DFT results

With r²SCAN+rVV10, we obtain for La4AsPSe2 [P2/m] a second-order elastic constant C11 of 131 GPa, a second-order elastic constant C12 of 40.0 GPa, a second-order elastic constant C13 of 57.0 GPa, a second-order elastic constant C22 of 130 GPa, a second-order elastic constant C23 of 56.4 GPa and a second-order elastic constant C33 of 109 GPa.

Calculations on Ag2GeTe3 [Cmc21] with r²SCAN+rVV10 yield a second-order elastic constant C44 of 10.0 GPa, a second-order elastic constant C55 of 12.1 GPa and a second-order elastic constant C66 of 12.9 GPa.

Calculations on ordered CuSe0.5S1.5 [Pm] with r²SCAN yield a second-order elastic constant C46 of -1.0 GPa.

Calculations on ordered Hg0.8Zn0.2Te [R3m] with r²SCAN+rVV10 yield a second-order elastic constant C11 of 67.0 GPa, a second-order elastic constant C12 of 33.8 GPa, a second-order elastic constant C13 of 30.9 GPa, a second-order elastic constant C33 of 75.2 GPa, a second-order elastic constant C44 of 12.7 GPa and a second-order elastic constant C14 of -6.0 GPa.

Calculations on monoclinic rubidium tantalate with r²SCAN yield a second-order elastic constant C11 of 147 GPa, a second-order elastic constant C12 of 63.8 GPa, a second-order elastic constant C13 of 53.4 GPa, a second-order elastic constant C22 of 170 GPa, a second-order elastic constant C23 of 43.6 GPa and a second-order elastic constant C33 of 95.1 GPa.

With r²SCAN, we obtain for AlNb3(PO4)6 [R3] a second-order elastic constant C15 of 2.9 GPa.

Calculations on BaRh2In2 [P4/nmm] with r²SCAN yield a second-order elastic constant C11 of 118 GPa, a second-order elastic constant C12 of 50.2 GPa, a second-order elastic constant C13 of 69.8 GPa, a second-order elastic constant C33 of 111 GPa, a second-order elastic constant C44 of 15.8 GPa and a second-order elastic constant C66 of 23.2 GPa.

With r²SCAN, we obtain for La6Zn5Ga [Cmmm] a second-order elastic constant C44 of 35.7 GPa, a second-order elastic constant C55 of 35.1 GPa and a second-order elastic constant C66 of 16.0 GPa.

Calculations on CsNi(CN)2Br [I4/mmm] with r²SCAN yield a second-order elastic constant C11 of 101 GPa, a second-order elastic constant C12 of 64.4 GPa, a second-order elastic constant C13 of 8.3 GPa, a second-order elastic constant C33 of 29.0 GPa, a second-order elastic constant C44 of 5.2 GPa and a second-order elastic constant C66 of 41.2 GPa.

With r²SCAN, we obtain for La4Ir2Pd [C2/m] a second-order elastic constant C46 of -0.5 GPa.

With r²SCAN, we obtain for Y4S3 [C2/m] a second-order elastic constant C44 of 43.8 GPa, a second-order elastic constant C55 of 39.2 GPa, a second-order elastic constant C66 of 62.1 GPa, a second-order elastic constant C15 of 1.3 GPa, a second-order elastic constant C25 of -2.8 GPa and a second-order elastic constant C35 of 11.0 GPa.

Calculations on Y3InC3 [Pmma] with r²SCAN yield a second-order elastic constant C44 of 52.5 GPa, a second-order elastic constant C55 of 52.0 GPa and a second-order elastic constant C66 of 47.8 GPa.

With r²SCAN+U, we obtain for Er5Mo2O12 [C2] a second-order elastic constant C11 of 314 GPa, a second-order elastic constant C12 of 105 GPa, a second-order elastic constant C13 of 132 GPa, a second-order elastic constant C22 of 273 GPa, a second-order elastic constant C23 of 108 GPa and a second-order elastic constant C33 of 302 GPa.

Calculations on TlAuCl3 [C2/m] with r²SCAN+rVV10 yield a second-order elastic constant C46 of -2.3 GPa.

With r²SCAN, we obtain for BaMgO2 [Cmcm] a second-order elastic constant C44 of 28.9 GPa, a second-order elastic constant C55 of 49.5 GPa and a second-order elastic constant C66 of 35.5 GPa.

With r²SCAN, we obtain for Mg2NiCuGe2 [Ibam] a second-order elastic constant C44 of 37.1 GPa, a second-order elastic constant C55 of 53.8 GPa and a second-order elastic constant C66 of 37.0 GPa.

With r²SCAN, we obtain for SrLa3Zn4 [P4/mmm] a second-order elastic constant C11 of 83.8 GPa, a second-order elastic constant C12 of 16.2 GPa, a second-order elastic constant C13 of 32.1 GPa, a second-order elastic constant C33 of 66.9 GPa, a second-order elastic constant C44 of 31.2 GPa and a second-order elastic constant C66 of 19.9 GPa.

With r²SCAN, we obtain for Zr3Pt3In2Al [Amm2] a second-order elastic constant C44 of 78.4 GPa, a second-order elastic constant C55 of 85.5 GPa and a second-order elastic constant C66 of 81.5 GPa.

Calculations on C10H12N4OS [P-1] with r²SCAN+rVV10 yield a second-order elastic constant C45 of -5.6 GPa, a second-order elastic constant C46 of -7.5 GPa and a second-order elastic constant C56 of 2.4 GPa.

Calculations on CeNBr [P4/nmm] with r²SCAN+rVV10 yield a second-order elastic constant C11 of 161 GPa, a second-order elastic constant C12 of 49.3 GPa, a second-order elastic constant C13 of 29.1 GPa, a second-order elastic constant C33 of 23.9 GPa, a second-order elastic constant C44 of 27.4 GPa and a second-order elastic constant C66 of 70.1 GPa.

With r²SCAN, we obtain for La2BiO2 [I4/mmm] a second-order elastic constant C11 of 115 GPa, a second-order elastic constant C12 of 54.1 GPa, a second-order elastic constant C13 of 37.0 GPa, a second-order elastic constant C33 of 95.5 GPa, a second-order elastic constant C44 of 24.2 GPa and a second-order elastic constant C66 of 47.8 GPa.

With r²SCAN, we obtain for Cu2FeGeS4 [Pmn21] a second-order elastic constant C11 of 135 GPa, a second-order elastic constant C12 of 58.4 GPa, a second-order elastic constant C13 of 47.7 GPa, a second-order elastic constant C22 of 126 GPa, a second-order elastic constant C23 of 49.9 GPa and a second-order elastic constant C33 of 159 GPa.

With r²SCAN, we obtain for D019 Zr3Al a second-order elastic constant C11 of 159 GPa, a second-order elastic constant C12 of 84.0 GPa, a second-order elastic constant C13 of 60.8 GPa, a second-order elastic constant C33 of 185 GPa and a second-order elastic constant C44 of 55.7 GPa.

Calculations on C14H6BiClN2O4 [P-1] with r²SCAN+rVV10 yield a second-order elastic constant C45 of 3.4 GPa, a second-order elastic constant C46 of 2.0 GPa and a second-order elastic constant C56 of -0.3 GPa.